Calculated properties

According to r²SCAN-D4/SMD//B3LYP-D4, the aqueous cleavage of the Si-N bond of Si(OSiH3)2(OH)-NHSiH3 (a cluster model of silicon oxynitride) by H3PO4 (3 further explicit waters, etchant at 1 mol/L, associative path) (remark: this method missed its lab check) has a Gibbs energy of the reactant complex relative to the separated reactants (25 °C) of 21.4 kJ/mol, a Gibbs energy of the first transition state relative to the separated reactants (Si-O forms, 25 °C) of 38.4 kJ/mol, a Gibbs energy of the intermediate relative to the separated reactants (adduct, 25 °C) of 7.3 kJ/mol, a Gibbs energy of the second transition state relative to the separated reactants (Si-N breaks, 25 °C) of 13.6 kJ/mol and a Gibbs energy of the product complex relative to the separated reactants (25 °C) of -39.4 kJ/mol. According to rev-vdW-DF2, the reaction TiBr4(g) + 6 SiH4(g) → TiSi2(s) + 4 SiH3Br(g) + 6 H2(g) (remark: this method missed its lab check, putting depositions too far uphill) has an electronic reaction energy of -0.13 eV, a reaction free energy with each gas at 1 bar (200 °C) of -1.83 eV, a reaction free energy with each gas at 1 bar (300 °C) of -2.15 eV and a reaction free energy with each gas at 1 bar (400 °C) of -2.49 eV. At the HSE06 level, HfO2:Ce (6.25 cat%) in the monoclinic P21/c phase (zero pressure, one Hf30Ce2O64 SQS) (remark: not checked against measurements) shows a shortest edge of the pseudocubic cell of 5.156 Å, a middle edge of the pseudocubic cell of 5.191 Å and a longest edge of the pseudocubic cell of 5.331 Å. At the r²SCAN+rVV10 level, TiO2 in the rutile structure with Ti partially replaced by Al and Sb (1 and 1, respectively, in 16 formula units) (lowest arrangement found, stress-free, space group Fmm2) (remark: not checked against measurements) shows a largest displacement of O from its ideal site of 0.06 Å. According to RPBE//r²SCAN+rVV10, the reaction O-H* + O-HfCl3* → (O)2HfCl2* + HCl (later ligand exchange; following O-H* + HfCl4 → O-HfCl3* + HCl; the grafted Hf is bonded to two O and one OH of the surface) on monoclinic HfO2(-111) with hydroxyl coverages of 2.3 OH/nm² (terminal) and 2.3 OH/nm² (bridging) (cell cross-section 1.31 nm² parallel to the surface) (remark: not checked against measurements) has a reaction energy (to the separated products) of 0.88 eV, a reaction energy (to the adsorbed products, before desorption) of 1.26 eV and a desorption energy of the gaseous product of -0.38 eV. At the r²SCAN on r²SCAN+rVV10 geometries level, an F atom (bonded to Si; one of 2 alike) of intact adsorbed SiF2 on Si(100)-p(2×2) (clean, buckled dimers) (adsorption density 0.85 nm⁻²) shows a Bader charge of F (ground state) of -0.85 e, a Bader charge of F (with the core hole, counting its charge) of -0.05 e, an adsorbate's gain of Bader electrons with the core hole (which overstates the charge transfer) of 0.78 and a range of the initial-state F 1s shifts over the like atoms (highest less lowest) of 0.09 eV. According to CCSD(T)//ωB97X-D3(BJ), dissociative electron capture by gaseous SO2F2 to give SO2F⁻ and atomic fluorine (remark: not checked against measurements) has a thermochemical threshold energy at 0 K of 0.66 eV. According to r²SCAN, an O atom (bonded to 3 Ga; 2.99 Å from the defect) at an O vacancy holding one H (charge -1; as H on metal; the missing O was bonded to 2 In, 1 Ga and 1 Zn; nearest metals In at 1.6 Å, In at 2.0 Å, Zn at 2.2 Å, Ga at 3.3 Å and Ga at 3.4 Å) in InGaZnO4 with an amorphous structure (remark: such values missed their lab check; a learned potential made the glass; metals trap two of the electrons, and in HSE06 such forms are almost never as stable as charge +1) has a quadrupole coupling C_Q of ¹⁷O of 5.78 MHz and a field-gradient asymmetry η of 0.33.